First-principles data

Task: estimate the DFT (r2SCAN) result for an O vacancy with 2 La in place of 2 Hf beside it near the interface of orthorhombic HfO2(100) on amorphous SiO2 (offset 0.3 Å from interface no. 1 toward the interior of the orthorhombic HfO2) (remark: one site in one model; shallow levels aren't counted).
Answer: stable charge with the Fermi level at the VBM of orthorhombic HfO2 1 e and stable charge with the Fermi level at the CBM of orthorhombic HfO2 -2 e